Simulation summary

## the reaction C2H5* + O* → C2H4* + OH* on Mo(321)
RPBE//rev-vdW-DF2 results
remark: not checked against measurements
ΔE_rxn (species adsorbed separately): 0.68 eV